r²SCAN ΔSCF predicts that Pt substituting for Hf (PtHf) in ordered Hf$_{0.5}$Zr$_{0.5}$O$_2$ (space group Pc, monoclinic) (polar orthorhombic phase, Hf and Zr in alternate (001) planes, charge -4, atom: Hf with 7 O at 2.10 to 2.38 Å and 1 Pt at 2.61 Å, 2.6 Å from the defect) (remark: such values missed their lab check, which had only other elements; the frozen core may make Hf's shifts 10 to 20% too large) has a core-level Hf 4f binding-energy shift (relative to the perfect crystal) of -0.87 eV, an initial-state part of the Hf 4f shift (relative to the perfect crystal) of -0.64 eV and a final-state (screening) part of the Hf 4f shift (relative to the perfect crystal) of -0.23 eV. r²SCAN ΔSCF on HSE06 geometries predicts that a Hf atom (bonded to 6 O at 2.00 to 2.20 Å; 2.5 Å from the defect's centre; 4.9 Å into the amorphous HfO2 from the interface) at an O vacancy (charge +2; 3.3 Å into the amorphous HfO2 from the interface) in a stack of bilayer of a-HfO$_2$ on top of a-InGaZnO$_4$ (remark: atoms' shifts narrowly missed their lab check; one small model of the interface; the frozen core made Hf's shifts 21% too large in test molecules) has a core-level Hf 4f binding-energy shift (relative to the mean line inside the amorphous HfO2 without the defect) of 0.33 eV. r²SCAN ΔSCF on HSE06 geometries predicts that a Hf atom (bonded to 6 O at 1.96 to 2.16 Å; 5.5 Å from the defect's centre; 1.4 Å into the amorphous HfO2 from the SiO2/HfO2 interface nearest the channel's lower face) at interstitial H (charge +1; 1.5 Å into the amorphous SiO2 from the Si/SiO2 interface at the channel's lower face) in a stack of (110) silicon with HfO$_2$ over an interlayer of SiO$_2$ (remark: atoms' shifts narrowly missed their lab check; one small model of the interface; without the defect, a final state kept from drawing electrons into an empty level; a final state kept from drawing electrons into an empty level; the frozen core made Hf's shifts 21% too large in test molecules) has a core-level Hf 4f binding-energy shift (relative to the same atom without the defect) of 0.12 eV. PBEsol ΔSCF on r²SCAN geometries predicts that the Hf-C pair (HfSi–CSi) in beta-Si$_3$N$_4$ (charge 0, atom: Hf with 5 N at 2.00 to 2.37 Å, part of the defect) (remark: such values missed their lab check, which had only other elements; the frozen core may make Hf's shifts 10 to 20% too large) has a core-level Hf 4f binding-energy shift (relative to Hf on Si's site at charge 0) of 0.29 eV. HSE06 ΔSCF on HSE06+D3(BJ) geometries gives a Hf atom (bonded to 5 O at 1.95 to 2.31 Å and 1 S at 2.52 Å; 2.3 Å from the defect's centre; 2.2 Å into the amorphous HfO2 from the interface) at an O vacancy (charge 0; 1.1 Å into the amorphous HfO2 from the interface) in a stack of amorphous HfO2 on monolayer MoS2 (remark: atoms' shifts narrowly missed their lab check; one small model of the interface; includes a wider rearrangement of the stack; atoms move off their sites; the frozen core made Hf's shifts 21% too large in test molecules) a core-level Hf 4f binding-energy shift (relative to the same atom without the defect) of 0.10 eV. HSE06 ΔSCF predicts that a Hf atom (bonded to 6 O at 1.99 to 2.59 Å and 1 H at 2.03 Å; bonded to the added H; 0.8 Å into the orthorhombic Hf0.5Zr0.5O2 from the interface) at an O vacancy with added 2 H (charge +2; at the interface) in a stack of orthorhombic Hf0.5Zr0.5O2(100) on amorphous SiO2 (remark: atoms' shifts narrowly missed their lab check; one small model of the interface; the alloy is an ordered stand-in; the frozen core made Hf's shifts 21% too large in test molecules) has a core-level Hf 4f binding-energy shift (relative to the mean line inside the orthorhombic Hf0.5Zr0.5O2 without the defect) of 0.65 eV. PBEsol ΔSCF on r²SCAN geometries gives a vacancy of O next to interstitial H in HfSiO4 (space group I41/amd) (charge -3, atom: Hf with 1 H at 1.87 Å, 6 O at 2.21 to 2.73 Å, 1 Si at 2.52 Å and 1 Hf at 3.05 Å, 1.5 Å from the defect) (remark: such values missed their lab check, which had only other elements; the frozen core may make Hf's shifts 10 to 20% too large) a core-level Hf 4f binding-energy shift (relative to the perfect crystal) of -3.62 eV. PBEsol ΔSCF on HSE06+D3(BJ) geometries gives a Hf atom (bonded to 7 O at 1.78 to 2.57 Å; 1.8 Å from the defect's centre; 2.4 Å into the amorphous HfO2 from the interface) at an O dangling bond (backed by one Hf) (charge -1; 1.0 Å into the amorphous HfO2 from the interface) in a stack of HfO$_2$ (amorphous) on WSe$_2$ (monolayer) (remark: atoms' shifts narrowly missed their lab check; one small model of the interface; the frozen core made Hf's shifts 21% too large in test molecules) a core-level Hf 4f binding-energy shift (relative to the same atom without the defect) of -1.18 eV, an initial-state part of the Hf 4f shift (relative to the same atom without the defect) of -1.22 eV and a final-state (screening) part of the Hf 4f shift (relative to the same atom without the defect) of 0.04 eV. PBEsol ΔSCF on r²SCAN geometries predicts that Os substituting for Hf (OsHf) in monoclinic HfO$_2$ (space group P2$_1$/c, monoclinic) (charge -2, atom: Hf with 7 O at 1.96 to 2.27 Å, 3.9 Å from the defect) (remark: such values missed their lab check, which had only other elements; the frozen core may make Hf's shifts 10 to 20% too large) has a core-level Hf 4f binding-energy shift (relative to the perfect crystal) of -0.89 eV. PBEsol ΔSCF on r²SCAN geometries gives Hf on La's site next to Sr on La's site in hexagonal La2O3 (space group P-3m1) (charge -2, on the O site with 4 La at 2.37 to 2.45 Å, atom: Hf with 6 O at 2.08 to 2.18 Å, part of the defect) (remark: such values missed their lab check, which had only other elements; the frozen core may make Hf's shifts 10 to 20% too large; less sure, as charge may have moved towards the hole) a core-level Hf 4f binding-energy shift (relative to Hf on La's site at charge +1) of -0.64 eV. HSE06 ΔSCF on r²SCAN geometries predicts that the Hf-Ca pair (HfAl–CaLa) in rhombohedral LaAlO$_3$ (space group R$\bar{3}$c, rhombohedral) (charge 0, atom: Hf with 6 O at 2.00 to 2.04 Å, part of the defect) (remark: such values missed their lab check, which had only other elements; the frozen core may make Hf's shifts 10 to 20% too large) has a core-level Hf 4f binding-energy shift (relative to Hf on Al's site at charge +1) of -0.15 eV. PBEsol ΔSCF on r²SCAN geometries gives the vacancy-Hf pair (VO–HfGe) in quartz-type GeO$_2$ (charge +2, atom: Hf with 6 O at 1.89 to 2.65 Å, part of the defect) (remark: such values missed their lab check, which had only other elements; the frozen core may make Hf's shifts 10 to 20% too large) a core-level Hf 4f binding-energy shift (relative to Hf on Ge's site at charge 0) of 1.36 eV. PBEsol ΔSCF on HSE06 geometries gives a Hf atom (bonded to 1 H at 1.82 Å and 5 O at 1.95 to 2.69 Å; bonded to the added H; 2.6 Å into the amorphous Hf0.5Zr0.5O2 from the SiO2/Hf0.5Zr0.5O2 interface nearest the channel's lower face) at interstitial H (charge -1; 1.6 Å into the amorphous Hf0.5Zr0.5O2 from the SiO2/Hf0.5Zr0.5O2 interface nearest the channel's lower face) in a stack of (001) silicon with Hf$_{0.5}$Zr$_{0.5}$O$_2$ over an interlayer of SiO$_2$ (remark: atoms' shifts narrowly missed their lab check; one small model of the interface; includes a wider rearrangement of the stack; a final state kept from drawing electrons into an empty level; the frozen core made Hf's shifts 21% too large in test molecules) a core-level Hf 4f binding-energy shift (relative to the mean line inside the amorphous Hf0.5Zr0.5O2 without the defect) of -0.55 eV, an initial-state part of the Hf 4f shift (relative to the mean line inside the amorphous Hf0.5Zr0.5O2 without the defect) of -0.61 eV and a final-state (screening) part of the Hf 4f shift (relative to the mean line inside the amorphous Hf0.5Zr0.5O2 without the defect) of 0.06 eV. PBEsol ΔSCF on r²SCAN geometries predicts that the vacancy-Hf pair (VGa–HfGa) in monoclinic Ga$_2$O$_3$ (charge -2, on the Ga site with 4 O at 1.84 to 1.87 Å, atom: Hf with 6 O at 2.04 to 2.08 Å, part of the defect) (remark: such values missed their lab check, which had only other elements; the frozen core may make Hf's shifts 10 to 20% too large) has a core-level Hf 4f binding-energy shift (relative to Hf on Ga's site at charge +1) of -1.67 eV. PBEsol ΔSCF on HSE06 geometries gives a Hf atom (bonded to 6 O at 2.03 to 2.36 Å; 3.1 Å from the defect's centre; 0.5 Å into the amorphous HfO2 from the interface) at an O vacancy with added N (charge +4; spin moment 1 μB; 0.3 Å into the amorphous In2O3 from the interface) in a stack of bilayer of a-HfO$_2$ on top of a-In$_2$O$_3$ (remark: atoms' shifts narrowly missed their lab check; one small model of the interface; the mean of any spin-split line; includes a wider rearrangement of the stack; atoms move off their sites; the frozen core made Hf's shifts 21% too large in test molecules) a core-level Hf 4f binding-energy shift (relative to the same atom without the defect) of 0.56 eV. HSE06 ΔSCF on r²SCAN geometries gives Hf on Al's site next to Hf on Al's site in α-Al2O3 (space group R-3c) (charge -2, atom: Hf with 6 O at 2.02 to 2.27 Å, part of the defect) (remark: such values missed their lab check, which had only other elements; the frozen core may make Hf's shifts 10 to 20% too large; less sure, as charge may have moved towards the hole) a core-level Hf 4f binding-energy shift (relative to Hf on Al's site at charge +1) of -4.71 eV. HSE06 ΔSCF on HSE06+D3(BJ) geometries gives a Hf atom (bonded to 5 O at 1.94 to 2.56 Å and 1 S at 2.93 Å; 2.0 Å from the defect's centre; 1.4 Å into the amorphous HfO2 from the interface) at an O dangling bond (backed by two Hf) (charge -1; 1.2 Å into the amorphous HfO2 from the interface) in a stack of HfO$_2$ (amorphous) on WS$_2$ (monolayer) (remark: atoms' shifts narrowly missed their lab check; one small model of the interface; the frozen core made Hf's shifts 21% too large in test molecules) a core-level Hf 4f binding-energy shift (relative to the mean line inside the amorphous HfO2 without the defect) of -0.86 eV. PBEsol ΔSCF on HSE06 geometries gives a Hf atom (bonded to 6 O at 2.04 to 2.21 Å; 4.6 Å from the defect's centre; 0.1 Å into the amorphous InGa3Zn2O8 from the interface) at an O vacancy with added N (charge +5; 0.3 Å into the amorphous InGa3Zn2O8 from the interface) in a stack of bilayer of a-HfO$_2$ on top of a-InGa$_3$Zn$_2$O$_8$ (remark: atoms' shifts narrowly missed their lab check; one small model of the interface; includes a wider rearrangement of the stack; atoms move off their sites; the frozen core made Hf's shifts 21% too large in test molecules; includes this model's interface dipole) a core-level Hf 4f binding-energy shift (relative to the mean line inside the amorphous HfO2 without the defect) of 0.54 eV, an initial-state part of the Hf 4f shift (relative to the mean line inside the amorphous HfO2 without the defect) of 0.56 eV and a final-state (screening) part of the Hf 4f shift (relative to the mean line inside the amorphous HfO2 without the defect) of -0.02 eV. PBEsol ΔSCF on HSE06 geometries predicts that a Hf atom (bonded to 6 O at 2.05 to 2.27 Å and 1 F at 2.12 Å; bonded to the added F; 1.5 Å into the amorphous HfO2 from the interface) at an O vacancy with added F (charge +1; 0.1 Å into the amorphous Al2O3 from the interface) in a stack of amorphous HfO2 on amorphous Al2O3 (remark: atoms' shifts narrowly missed their lab check; one small model of the interface; includes a wider rearrangement of the stack; atoms move off their sites; the frozen core made Hf's shifts 21% too large in test molecules) has a core-level Hf 4f binding-energy shift (relative to the mean line inside the amorphous HfO2 without the defect) of 0.49 eV, an initial-state part of the Hf 4f shift (relative to the mean line inside the amorphous HfO2 without the defect) of 0.39 eV and a final-state (screening) part of the Hf 4f shift (relative to the mean line inside the amorphous HfO2 without the defect) of 0.10 eV.